Calculated properties

V_O–2H complex near the interface of a-Al2O3 on a-InGaZn4O7, z = 0.2 Å into amorphous Al2O3, with z = 0 at interface 1; HSE06 hybrid DFT (remark: one site in one model; the passivant doesn't stay bonded at the defect; a nearby site is lower; a lower state of another sort isn't counted; its depth differs with its charge; this method missed its lab check); transition level above valence band of amorphous InGaZn4O7 (+4/+2) 1.51 eV
an O vacancy with added H near the interface of amorphous HfO2 on amorphous InGaZn4O7, 6.7 Å into the amorphous InGaZn4O7 from interface 1; r2SCAN meta-GGA (remark: one site in one model; one charge is only metastable; the glass itself may hold the carrier; the passivant doesn't stay bonded at the defect; includes a wider rearrangement of the stack; its depth differs with its charge; the same calculation in HSE06 missed its lab check); transition level above valence band of amorphous InGaZn4O7 (+3/+1) 1.85 eV